{"compound": "beta-cristobalite SiO2", "space_group": "I-42d", "method": "r²SCAN+D4", "remark": "doubtful: it includes the strain energy of another functional's geometry", "E − E_rutile [meV atom⁻¹]": -87.03}